AlInNSb (R3m) by DFT-r2SCAN → density of states within about 0.2 eV of the Fermi level 0.167 states/eV per atom